According to rev-vdW-DF2, the reaction Hf(MeCp)(NH2)* → Hf(MeCp)* + NH2* on Hf/N-terminated HfN(100) has a Hf-N bond length in the transition state (breaking bond) of 3.22 Å, an imaginary frequency of the transition state (magnitude, rigid slab) of 207 cm-1, a transition-state net Bader charge of the adsorbate of -0.32 e and a change in forward activation energy on including zero-point energy of 0.00 eV.